DFT results

Q: What does r²SCAN+U give for HgNiO2 (space group R-3m)?
A: The abs(m_spin) on Ni (SOC) is 1.69 μB.

Task: estimate the r²SCAN+U+rVV10 result for BiCu2Br6 (space group P-1).
Answer: abs(m_spin) on Cu (SOC) 0.26 μB